Computed values

With OFR2, we obtain for cadmium silicon phosphide (I-42d, no. 122) (biaxially strained by -0.75% in the (001) plane) an electron effective mass m* of 0.35 m_e.